{"formula": "amorphous HfO₂ bearing 6.7 fluorine atoms per square nanometer", "case": "F atom (bonded to Cl; F-Cl 1.70 Å) of intact adsorbed ClF3, coverage 0.84 per nm²", "xc": "PBEsol ΔSCF on r2SCAN+rVV10 geometries", "remark": "not checked against measurements; one small patch, and a learned potential made the glass; the surface is metastable, as it has a lower form; partly dissociated, with a bond stretched by over 18%; at best metastable, as a reacted form is lower; less sure, as electrons probably drifted into a level that the hole pulls down", "core-level F 1s binding-energy shift (relative to F bonded to Cl in gaseous ClF3, 1.61 Å from its heavy neighbour) [eV]": -4.18}